Simulation summary

Formula; Case; Theory; Remark; Log10 of the rate of crossing the barrier in s⁻¹ (from the gas at 1 Torr, per free site, 400 °C); Log10 of the rate of crossing the barrier in s⁻¹ (from the gas at 1 Torr, per free site, 600 °C); Log10 of the rate of crossing the barrier in s⁻¹ (from the gas at 1 Torr, per free site, 800 °C); Log10 of the rate of crossing the barrier in s⁻¹ (from the gas at 1 Torr, per free site, 1000 °C)
bare Si(001)-(2×1) surface, biaxial strain −3.0%; reaction SiH2Cl2(g) → SiHCl2* + H* (dissociative adsorption) at the two atoms of one dimer (bare Si and bare Si), surface cell area 2.22 nm²; transition-state theory on RPBE//r2SCAN+rVV10; r2SCAN+rVV10 missed its lab check on barriers; -2.6; -1.6; -1.0; -0.6